Computed values

* Ti3TaIn2 (space group P4/mmm, #123): DFT-PBEsol compression modulus 119 GPa
* PtNi2Co3 (space group P4/mmm): hybrid DFT (HSE06) (remark: doubtful: it relaxed to a cell whose proportions differ from the given one's by over 8%) net magnetization 1.4 Bohr magnetons per atom